Simulation summary

According to DFT-PBEsol, BaSrBiF₂ [I4mm, no. 107] has a near-Fermi-level density of states (DOS, window half-width ≈ 0.4 eV) of 0.178 states/eV per atom.
At the DFT (r2SCAN) level, tantalum substituting for scandium (Ta_Sc) in ScTiMn₄ [F4̄3m, no. 216] (site fraction 1/4) (remark: doubtful) shows a near-Fermi-level density of states (DOS, window half-width ≈ 0.4 eV) of 0.770 states/eV per atom, a spin polarization P close to the Fermi level of 43.20 %, a net magnetic moment of the simulation cell (spin only) of 15.57 Bohr magnetons and a largest on-site spin moment of 1.589 Bohr magnetons.
At the r2SCAN+rVV10 level, a neutral nickel monovacancy (V_Ni) (5-fold site) in Ca₂Ni₃GaGe₄ [P4̄m2, no. 115] (30-atom simulation cell) shows a near-Fermi-level density of states (DOS, window half-width ≈ 0.4 eV) of 0.421 states/eV per atom.
According to DFT-PBEsol, a neutral F vacancy (site 1 of 2) in Rb2PdAgF6 [I4/mmm] (30-atom cell) has a near-Fermi-level density of states (DOS, window half-width ≈ 0.4 eV) of 0.226 states/eV per atom.